Computed values

Task: estimate the detailed balance with unit sticking on rev-vdW-DF2 result for Al(EtCp)I2 adsorbed on Al/Co-terminated CoAl(110) (remark: this method missed its lab check on binding energies; a bond is so stretched that an adsorbate may be little more than its pieces; some starts fell apart, so it may be short-lived).
Answer: log10 k_des(200 °C) in s⁻¹ -24.2, log10 k_des(300 °C) in s⁻¹ -16.5 and log10 k_des(400 °C) in s⁻¹ -11.2

Task: estimate the RPBE result for an isolated Cu adatom on an (111)-oriented fcc Cu surface (ideal cut) (remark: the same calculation in r2SCAN missed its lab check).
Answer: Em 0.05 eV and activation energy of diffusion, formation plus migration 0.75 eV

Q: What does HSE06 at r²SCAN's lattice give for P on Si's site next to interstitial H in HfSiO4 (I41/amd) (charge -2, C1 symmetry, local vibrational mode: the 2nd highest of 2, a bend or wag of H across its bonds to Si and Si) (remark: the structure may be metastable in r2SCAN)?
A: The harmonic frequency is 1382 cm-1.

Q: What does r²SCAN+rVV10 give for a freestanding (111)-oriented HfO2 thin film 5 cation layers thick, cut from the ferroelectric orthorhombic Pca2_1 phase (polar axis c, with 1 HCl taken up on each face per 45 Å² cell) (remark: not checked against measurements; sensitive to the arrangement of H)?
A: The difference in vacuum energy level, positively poled face minus negatively poled face is -2.36 eV and the ionization energy shift with respect to the bare film (referenced to the bulk band edge, average of both faces) is 0.65 eV.

Task: estimate the ωB97M-V//ωB97X-D3(BJ) result for the gas-phase reaction SnFBr2⁻ → SnBr2 + F⁻ (remark: not checked against measurements).
Answer: energy change on dissociation at 0 K 3.71 eV

Task: estimate the HSE06 on r²SCAN+rVV10 geometries result for wurtzite GaN with B on 4.17% of the cation sites ((0001) film at +2% biaxial strain, one quasi-random Ga46B2N48 cell, lowest unconstrained path found for polarization reversal in 48 formula units) (remark: not checked against measurements).
Answer: energy barrier to polarisation reversal, ΔEb 97.9 meV per formula unit

Task: estimate the transition-state theory on r²SCAN+rVV10 result for the reaction Ru(tmm)(CO)3 → Ru(tmm)(CO)2* + CO (Ru(tmm)(CO)3 = tricarbonyl(trimethylenemethane)ruthenium) at a full inhibitor layer of butylphosphonic acid (bound by BuPO3H2 + H* → PC4H10O3* + H2; 5.1 per nm²), less one molecule per cell, on Si(100) (2×1) reconstructed surface with every dimer atom capped by one H (1.18 nm² cell, gas at 10 Pa) (remark: not checked against measurements; from a constrained structure, not a true saddle; the final products' energy is unknown; with estimated vibrations).
Answer: log₁₀ of the net reaction rate per surface site (s⁻¹) at 150 °C, side reactions ignored -65.9, log₁₀ of the net reaction rate per surface site (s⁻¹) at 250 °C, side reactions ignored -53.1 and log₁₀ of the net reaction rate per surface site (s⁻¹) at 350 °C, side reactions ignored -44.5

Task: estimate the HSE06 result for the oxygen vacancy paired with chlorine replacing oxygen (VO–ClO) in monoclinic zirconium oxide (charge -2, spin 1/2, on the O site with 4 Zr at a mean 2.21 Å and the O site with 3 Zr at a mean 2.09 Å, about C1 symmetry, nucleus: Zr with 6 O at 2.10 to 2.30 Å, with the most spin).
Answer: spin density integrated over the atom's Voronoi cell 0.234 electrons, atomic s spin population ρs (PAW sphere) 0.014 electrons, integrated p spin density inside the atomic PAW sphere 0.001 electrons, d-projected spin magnetization within the atom's PAW sphere 0.142 electrons and Nf↑ − Nf↓ in the atom's PAW sphere 0.001 electrons

Task: estimate the r²SCAN+rVV10 on rescaled rev-vdW-DF2 geometries result for subsurface N migration toward the (110) surface of Ta (1.6 N atoms/nm², from its most stable site 2.15 to 4.3 Å deep to that up to 2.15 Å deep).
Answer: overall energy barrier without zero-point correction 2.06 eV

Q: What does r²SCAN+rVV10 give for fluorinated MgO(111), with 13.1 bridging F per nm², after replacing 1.1 O per nm² by 2 F each (0.92 nm² cell) (remark: a rebuilt layer, which a real surface needn't reach)?
A: The modification-induced vacuum level shift, measured against the potential deep inside the slab is 1.22 eV.

Q: What does PBEsol (partly with r²SCAN force constants) + T-matrix and Boltzmann transport give for As on N's site in β-Si3N4 (P63/m) (6h N site, neutral, As relaxed off the site, 1e20 defects/cm³, averaged over directions) (remark: the same calculation in r2SCAN missed its lab check; may not be converged in the phonon mesh; this method makes the pure crystal's conductivity far too high)?
A: The LTC at room temperature with a 20 nm boundary MFP is 16.0 W/mK, the LTC at room temperature with a 100 nm boundary MFP is 27.8 W/mK and the LTC at room temperature with a 1000 nm boundary MFP is 41.4 W/mK.

Q: What does harmonic transition-state theory on RPBE//rev-vdW-DF2 give for the reaction SiH3Cl* → SiH2Cl* + H* on Si-terminated C49-TiSi2(021) (axes a < c < b) (remark: the saddle has no imaginary mode on a rigid slab)?
A: The log10(k_rev/s⁻¹) at 300 °C, per site at unit coverages is 3.5 and the log10 of the reaction probability per gas-surface collision at 300 °C is -7.5.

Task: estimate the rev-vdW-DF2 result for the reaction HF* → F* + H* on Mo/N-terminated β-Mo2N(001).
Answer: stretched F-H bond length in the TS geometry (bond breaking) 1.16 Å, magnitude of the imaginary frequency at the transition state in the rigid-slab approximation 776 cm-1, q_Bader(ads) at the TS -0.45 e and ZPE(TS) − ZPE(reactant state) -0.14 eV

Q: What does PW6B95-D3(BJ)//ωB97X-D3(BJ) give for the gas-phase reaction HfCp2Cl2 + B(OH)(OSiH3)2 → Hf(OB(OSiH3)2)CpCl2 + CpH (second reactant: a molecular model of boron's hydroxyl; surface modeled: silica) (remark: not checked against measurements; part of the path wasn't followed, so the barrier may be higher)?
A: The enthalpy barrier at 298 K with respect to the free reactants on the singlet potential energy surface is 76.5 kJ mol⁻¹.

Task: estimate the PBEsol result for layered hexagonal phase of AlN with a lutetium cation fraction of 33.3%, constrained to stay flat (clamped to the wurtzite phase's (0001) plane at +1% biaxial strain, one quasi-random Al32Lu16N48 cell) (remark: not checked against measurements).
Answer: energy relative to the wurtzite film 220.5 meV per formula unit

Q: What does r2SCAN give for interstitially incorporated Al in amorphous Ru80P20 (relaxed from the largest voids, mean over sites) (remark: not checked against measurements; a learned potential made the glass; other atoms move most in some hops)?
A: The formation energy of the saddle-point configuration of the lowest-barrier hop, with μ_Al = E(bulk Al) is 0.60 eV.